Calculated properties

the Ir adatom on Si-terminated MnP-type IrSi(011) (ideal cut, lowest-energy termination) was studied in r2SCAN (remark: this method missed its lab check on pure metals' adatoms; the perfect crystal would probably distort at 0 K; a lower path may exist; uses lower magnetic states in which it wasn't relaxed; the crystal distorts easily, so it may depend on the cell; may not be converged with the cell's size), where its activation energy Q for [100] diffusion, formation plus migration, at exact stoichiometry and 300 °C equals 2.90 eV. Within PBEsol, the Ni adatom on Si-terminated fluorite NiSi2(111) (ideal cut, lowest-energy termination) (remark: the same calculation in r2SCAN missed its lab check on pure metals' adatoms; which defect holds an off-stoichiometry is unsure; a lower path may exist; this ideal face wouldn't be stable in equilibrium) is found to have a ΔE_f + ΔE_m for diffusive transport, stoichiometric crystal at 300 °C of 2.73 eV.